Q: What does r2SCAN meta-GGA give for Co2RhNiAgAl5 (Amm2, #38) (remark: doubtful: the cell and its end members may not have kept one structure)?
A: The formation energy referenced to the Amm2 phases of Co2RhNi2Al5 and Co2RhAg2Al5 is 13.62 meV atom⁻¹.